Computed values

Crystal  Case  Theory  Remark  ZPE-uncorrected reaction energy (electronic energies only) [eV]  Free energy of reaction, ΔGr, at 200 °C and a partial pressure of 1 bar for each gas [eV]  Free energy of reaction, ΔGr, at 300 °C and a partial pressure of 1 bar for each gas [eV]  Free energy of reaction, ΔGr, at 400 °C and a partial pressure of 1 bar for each gas [eV]
the reaction Rh(C2H4)2Cp(g) + 49/2 H2O2(g) → Rh(s) + 9 CO2(g) + 31 H2O(g)  -  r2SCAN+rVV10//rev-vdW-DF2  this method missed its lab check, putting depositions too far uphill  -79.54  -89.24  -91.17  -93.04
reaction Mo(N(CH3)2)4(g) + 2 SiH(CH3)3(g) → Mo(s) + 2 Si(CH3)3(N(CH3)2)(g) + 2 HN(CH3)2(g)  -  r2SCAN+rVV10//rev-vdW-DF2  this method missed its lab check, putting depositions too far uphill  -2.51  -3.08  -3.24  -3.39
reaction Ru(dmbd)(CO)3(g) → Ru(s) + dmbd(g) + 3 CO(g)  dmbd: 2,3-dimethylbutadiene  optB88-vdW//rev-vdW-DF2  this method missed its lab check, putting depositions too far uphill  2.77  0.46  0.02  -0.41
reaction Ir(CH2CHCH2)3(g) + 6 HCHO(g) → Ir(s) + 9/2 C2H4(g) + 6 CO(g) + 9/2 H2(g)  -  rev-vdW-DF2  this method missed its lab check, putting depositions too far uphill  2.32  -4.06  -5.18  -6.31